Q: What does TASK give for YInAl$_2$N$_4$ (I-4) (+1.5% biaxial strain in the (001) plane)?
A: The theoretical band gap is 2.83 eV.